FeNi2Pt6 in P42/mnm by r2SCAN meta-GGA → abs(m_spin) on Fe (SOC) 3.44 Bohr magnetons, abs(m_spin) on Ni (SOC) 0.95 Bohr magnetons, abs(m_spin) on Pt (SOC) 0.32 Bohr magnetons, net spin moment with SOC 6.95 μB per formula unit